Computed values

Li₂PtAl [F4̄3m, No. 216] by r2SCAN -> shear modulus of elasticity 41 GPa, elastic modulus 106 GPa
Hf3TiN4 [R-3m] by r2SCAN -> shear modulus of elasticity 175 GPa, elastic modulus 434 GPa